NaHfZr2N4 (#65)
functional: r2SCAN
G: 160 GPa
elastic modulus (E): 384 GPa

ScCuSn (#186)
functional: r2SCAN
G: 62 GPa
elastic modulus (E): 152 GPa

Eu3Rh8B6 (#69)
functional: r2SCAN
G: 96.5 GPa
elastic modulus (E): 246 GPa

A15 Nb3Al (Pm-3n)
functional: r2SCAN
G: 32 GPa
elastic modulus (E): 90 GPa

Cr3GeC (#63), no spin
functional: r2SCAN
G: 98.9 GPa
elastic modulus (E): 259 GPa

Ba2CaMoO6 (Fm-3m)
functional: r2SCAN+rVV10
G: 72 GPa
elastic modulus (E): 181 GPa

SbOF (#4)
functional: r2SCAN+rVV10
G: 17.2 GPa
elastic modulus (E): 41.7 GPa

NaCl-type HgPo
functional: r2SCAN+rVV10
G: 17 GPa
elastic modulus (E): 46 GPa

ErRe2SiC (#63)
functional: r2SCAN
G: 83 GPa
elastic modulus (E): 222 GPa

LuSCl (#59)
functional: r2SCAN+rVV10
G: 21.5 GPa
elastic modulus (E): 52.9 GPa

SrMg2WN4 (#121)
functional: r2SCAN
G: 52 GPa
elastic modulus (E): 134 GPa

PaCo3B2 (P6/mmm)
functional: PBEsol
G: 135 GPa
elastic modulus (E): 346 GPa

NaZr2TiN4 (#65)
functional: r2SCAN
G: 165.1 GPa
elastic modulus (E): 398 GPa

Cs3AuTe2 (#15)
functional: r2SCAN+rVV10
G: 4.2 GPa
elastic modulus (E): 11.4 GPa

BiO(IO3) (#14)
functional: r2SCAN+D4
G: 34.9 GPa
elastic modulus (E): 88.5 GPa

c-BN
functional: r2SCAN
G: 403 GPa
elastic modulus (E): 901 GPa
measured: shear modulus = 405 GPa (cubic, polycrystal, 298 K, binderless sintered, grain size 2-12 um), Young's modulus = 890 GPa (cubic, polycrystal, sintered single-phase compact)

Mg3MoO6 (R-3)
functional: r2SCAN+U
G: 72 GPa
elastic modulus (E): 185 GPa

W2BeB3 (#25)
functional: PBEsol
G: 183 GPa
elastic modulus (E): 457 GPa

Co8Al3B6 (#65)
functional: r2SCAN
G: 133 GPa
elastic modulus (E): 335 GPa

GdCo2B2 (#139)
functional: r2SCAN
G: 108.9 GPa
elastic modulus (E): 264 GPa

AcBO3 (#160)
functional: r2SCAN
G: 50.9 GPa
elastic modulus (E): 127 GPa

CdHfO3 (R3c)
functional: r2SCAN
G: 80 GPa
elastic modulus (E): 210 GPa

CaHSeI (#46)
functional: r2SCAN+rVV10
G: 10.3 GPa
elastic modulus (E): 25.9 GPa

Li6O2(O2) (#12)
functional: r2SCAN
G: 57 GPa
elastic modulus (E): 138 GPa

LiAgI2 (#115)
functional: r2SCAN+rVV10
G: 4.7 GPa
elastic modulus (E): 13.2 GPa

CsTlF3 (#225)
functional: r2SCAN+rVV10
G: 13.3 GPa
elastic modulus (E): 36 GPa

FrUTaO6 (#13), no spin
functional: r2SCAN
G: 61.6 GPa
elastic modulus (E): 153 GPa

Cs2ZnSnSe4 (#121)
functional: r2SCAN
G: 12.2 GPa
elastic modulus (E): 30.9 GPa

BiTaO4 (#15)
functional: r2SCAN
G: 70 GPa
elastic modulus (E): 174 GPa

Ca2AcHF6 (#44)
functional: r2SCAN
G: 47.8 GPa
elastic modulus (E): 123 GPa

DyPd3Be2 (#191)
functional: r2SCAN
G: 73 GPa
elastic modulus (E): 187 GPa

3C-GaP
functional: r2SCAN
G: 58 GPa
elastic modulus (E): 142 GPa
measured: shear modulus = 56.5 GPa, Young's modulus = 140 GPa